DFT results

Task: estimate the PET-MAD-S 1.6 (machine-learned potential) result for the (100) surface of PbCd2S3 (Imm2) (6.3 Å film).
Answer: surface energy σ 0.33 J/m2